Simulation summary

formula; functional; remark; work of separation per unit area [J m-2]
Xe(100) covered by Ti8C5(01-12); r2SCAN+rVV10; this method failed a lab check: work of separation; 0.238